First-principles data

According to r2SCAN + T-matrix and Boltzmann transport, Mg_i in 3C-carborundum (defects of charge +2 at 1×10²⁰ cm⁻³, 300 K, single-mode relaxation time approximation, no scattering by free electrons or holes) (remark: this method missed its lab check on dopants that give free carriers; the defect's scattering is probably a little low; may not be converged in the phonon mesh) has a phonon frequency at 50% cumulative lattice thermal conductivity of 3.0 THz and a phonon mean free path Λ corresponding to a normalized cumulative thermal conductivity of 50% of 1100 nm.
According to HSE06 (partly with r2SCAN force constants) + T-matrix and Boltzmann transport, Sb_Zn in ZnInGaO4 (IGZO) (R3m, No. 160) (ordered model, q = +1, n_def = 1×10²⁰ cm⁻³, T = 300 K, BTE-RTA without phonon-carrier scattering) (remark: the same calculation in r2SCAN missed its lab check on dopants that give free carriers; the defect's scattering is probably a little low; the real, disordered material conducts heat much less well) has a phonon frequency at 50% cumulative lattice thermal conductivity of 2.2 THz and a phonon mean free path Λ corresponding to a normalized cumulative thermal conductivity of 50% of 38 nm.